{"formula": "hexagonal DyZnTl", "sg": "P63/mmc", "xc": "DFT-r2SCAN", "minimum zinc–thallium bond distance d_min [Å]": 2.67, "minimum dysprosium–zinc bond distance d_min [Å]": 3.24}